PBEsol predicts that randomly placed Mg atoms on Cu sites in Cu (space group Fm-3m) (25.0 per 100 lattice sites) (remark: the lattice partly rebuilt itself on relaxing; a cell changed shape, which a film might not allow) has a typical nearest-neighbor distance d(Mg–Mg) of 2.78 Å, a typical shortest Mg–Cu distance for each Mg atom of 2.55 Å and a typical nearest-neighbor distance d(Cu–Cu) of 2.47 Å.